Computed values

r²SCAN predicts that Ge substituting for In (9-fold site) in Y3PtIn5 in P31m (1 in 15) has a lattice constant a of 7.458 Å, a lattice constant c of 4.428 Å, a mean distance from the doped site to its 9 nearest neighbours of 3.043 Å and a change in volume per atom of -1.407 %.

HSE predicts that the (0 0 1) surface plane of Al1 Au1 Ca1 Mg1 in C2/m (15.1 Å slab) (remark: doubtful: it includes the strain energy of another functional's geometry) has a surface energy of 0.95 J/m².

HLE17 gives a 2D form of Al1 Cl6 Co1 in C2 (2L) an ionization potential of 9.24 eV.

r²SCAN gives a neutral C monovacancy (V_C) (next to 1 Ta and 5 Ti) in C5 Ta1 Ti4 in I4/m (calculated in a cell of 30 atoms) a density of states within about 0.4 eV of the Fermi level of 0.208 states/eV per atom.

GGA-PBEsol predicts that Ba4TeSeH4 in Cmmm (remark: doubtful) has a hole mass (harmonic mean over directions) of 1.885 m_e.

SG4 predicts that Hf5 Ir1 Ni2 in Fmmm has a density of states within about 0.4 eV of the Fermi level of 0.995 states/eV per atom.

DFT-LDA predicts that U2Ni2In in P4/mbm has an energy of formation of 0.06 eV per atom.

r²SCAN predicts that In2 Pt1 Sc1 in Cmcm has an energy of formation of -0.77 eV per atom.

GGA-PBEsol predicts that neutral La on the Ga site (La_Ga) (site 1 of 4) in Au3 Ga5 La2 in P-4m2 (pure-element reservoirs, 30-atom supercell) has a defect formation energy of -0.05 eV.

r2SCAN+rVV10 gives a Fe-on-Mn substitution (Fe_Mn) in Cd2 Hg1 Mn1 Te4 in Pmm2 (1 out of 4) a net spin moment of the cell of 1 μB and a largest spin moment on one atom of 4.472 μB.

HSE predicts that a Be-on-O substitution (Be_O) (3-fold site) in O4 Pb3 in Pbam (1 out of 16) has a calculated widest gap near the Fermi level of 0.577 eV and a calculated gap between filled and empty levels of 0.577 eV. In experiments on undoped O4 Pb3 (red lead, P42/mbc), the band gap is 2.14 eV.

PBEsol+SOC predicts that LaRh4Hg in F-43m (remark: doubtful: it includes the strain energy of another functional's geometry) has an energy of formation of -0.26 eV per atom.